Computed values

RPBE predicts that Ru_4 on TiN(111) whose next N layer is fully replaced by O (lowest form found, unreacted with the surface) (remark: the same calculation in r2SCAN+rVV10 missed its lab check; rests on an intact structure that is metastable against reacting with the surface; an idealized termination) has an energy to split into adsorbed clusters of 2 and 2 atoms of 3.76 eV.

r2SCAN+rVV10 predicts that a cluster of 4 Ir atoms on a WSe2 monolayer (lowest form found, unreacted with the surface) (remark: this method missed its lab check; rests on an intact structure that is metastable against reacting with the surface) has an energy to split into adsorbed clusters of 2 and 2 atoms of 3.56 eV.

RPBE gives the Cu_4 cluster on Mo(110) with a 1/2 ML (2×1) O overlayer in threefold hollows (lowest form found, unreacted with the surface) (remark: the same calculation in r2SCAN+rVV10 missed its lab check; a larger cell may hold a lower, longer shape; rests on an intact structure that is metastable against reacting with the surface) an energy to split into adsorbed clusters of 2 and 2 atoms of 0.05 eV.

HSE06+D3(BJ)//r2SCAN+rVV10 gives a cluster of 4 Ta atoms on the bare AlN(10-10) surface (lowest form found, unreacted with the surface) (remark: the same calculation in r2SCAN+rVV10 missed its lab check; rests on an intact structure that is metastable against reacting with the surface; the program warned about an electronic state; the flat form isn't level) an energy to split into adsorbed clusters of 2 and 2 atoms of 3.69 eV.

DFT (PBEsol) predicts that W_4 on clean β-Si3N4(0001) (lowest form found, unreacted with the surface) (remark: the same calculation in r2SCAN+rVV10 missed its lab check; rests on an intact structure that is metastable against reacting with the surface; the surface is metastable, as it has a lower form) has an energy to split into adsorbed clusters of 2 and 2 atoms of -0.92 eV.

DFT (PBEsol) predicts that a 4-atom Ta cluster on bare Si(100), with buckled dimers (p(2×2)) (lowest form found, unreacted with the surface) (remark: the same calculation in r2SCAN+rVV10 missed its lab check; an atom lies within the surface; rests on an intact structure that is metastable against reacting with the surface; the flat form isn't level) has an energy to split into adsorbed clusters of 2 and 2 atoms of 2.85 eV.

DFT (PBEsol) gives a supported Ru_4 cluster on 1L HfS2 (1T polytype) (lowest form found, unreacted with the surface) (remark: the same calculation in r2SCAN+rVV10 missed its lab check; a much lower form may have been missed; rests on an intact structure that is metastable against reacting with the surface; the flat form isn't level) an energy to split into adsorbed clusters of 2 and 2 atoms of 1.62 eV.

r2SCAN+rVV10 predicts that a cluster of 4 Ir atoms on a WS2 monolayer (lowest form found, unreacted with the surface) (remark: this method missed its lab check; rests on an intact structure that is metastable against reacting with the surface) has an energy to split into adsorbed clusters of 2 and 2 atoms of 3.90 eV.